Calculations on cubic RbMnF3 with WC yield a net magnetic moment of 0.00 μB/atom. Calculations on MoMn3Ge4 (R3) with WC yield a net magnetic moment of 0.74 μB/atom. With r2SCAN, we obtain for MgCd2CoO4 (P3m1) (remark: not the ground state) a net magnetic moment of 0.38 μB/atom. With PBEsol, we obtain for LiNbO3-type MnSnO3 ((0001) in-plane biaxial strain of -1.5%) a net magnetic moment of 0.00 μB/atom. Calculations on Ni3SO6 (R3) with HSE06 (remark: not the ground state) yield a net magnetic moment of 0.60 μB/atom. Calculations on Ta4Mo2RuCo (R-3m) ((0001) in-plane biaxial strain of +2%) with r2SCAN yield a net magnetic moment of 0.15 μB/atom. Calculations on IrCo2Al (P4/mmm) with r2SCAN yield a net magnetic moment of 0.87 μB/atom. Calculations on Hf3V2 (P3m1) with LDA yield a net magnetic moment of 0.11 μB/atom.